According to HSE12s, Mg2Zn2S3Se (space group P3m1, trigonal) (uniaxial strain ∥ [11-20]: +2%) has a volume of 22.3 Å³/atom.
According to rev-vdW-DF2, ZnPt2Si2 (space group C2/m) has a volume of 16.4 Å³/atom.
According to HSE12s, Ta2W4Nb (space group R-3m, rhombohedral) has a volume of 16.5 Å³/atom.
At the PBEsol level, MgCuSi (space group P4/nmm) shows a volume of 15.5 Å³/atom.